According to HSE06, a neutral In vacancy (site 4 of 5) in In5Al3As8 (space group Cm) (32-atom cell) has a calculated widest band gap in the vicinity of the Fermi level of 1.010 eV and a calculated electronic gap between occupied and empty levels of 0.000 eV.
At the r2SCANh level, a N atom occupying an O lattice site (N_O) (next to 2 Hf and 1 Mn) in monoclinic MnHfO4 (space group #13) (1 out of 16) (remark: not the ground state; doubtful) shows a calculated widest band gap in the vicinity of the Fermi level of 1.835 eV, a calculated electronic gap between occupied and empty levels of 1.835 eV, a total magnetization of the cell of 11 μB and a maximum local spin moment of 2.865 μB.